{"compound": "iron tetrafluoride", "space_group": "Cmmm", "method": "PBEsol+DMFT", "remark": "not the ground state", "largest lasting moment of a d shell in the paramagnet [μB]": 3.922, "largest instantaneous moment of a d shell [μB]": 4.017}
{"compound": "GeSi₂N₄", "space_group": "Fd3̄m", "system": "at 2.5 GPa", "method": "DFT-r2SCAN", "remark": "without LO-TO splitting", "top optical phonon [cm-1]": 966}